{"compound": "low-density a-InGaZnO4 (ρ = 5.24 g/cm³)", "system": "In atom (bonded to 5 O; to 4 O without the defect; 3.65 Å from the defect) at an O vacancy holding one H (charge -1; as H on metal; the missing O was bonded to 1 In, 1 Ga and 1 Zn; nearest metals Zn at 1.6 Å, Ga at 2.1 Å, In at 2.7 Å, In at 3.6 Å and In at 3.7 Å)", "method": "r2SCAN meta-GGA", "remark": "such values missed their lab check, which had only other elements; a learned potential made the glass; metals trap two of the electrons, and in HSE06 such forms are almost never as stable as charge +1; includes a lasting rearrangement of the glass", "quadrupole coupling constant C_Q of ¹¹⁵In [MHz]": 358, "quadrupolar asymmetry": 0.42}